{"compound": "alpha-cristobalite SiO2", "space_group": "P41212, no. 92", "method": "PW91", "remark": "doubtful: it includes the strain energy of another functional's geometry", "ΔE relative to P6222 [meV/atom]": -11.08}